First-principles data

crystal  symmetry  theory  remark  mixing energy relative to TaNbSi2P2 and WNbSi2P2 in the P4mm structure [meV per atom]
TaWNb2Si4P4  I4mm, #107  hybrid DFT (HSE06)  doubtful: it includes the strain energy of another functional's geometry  -8.537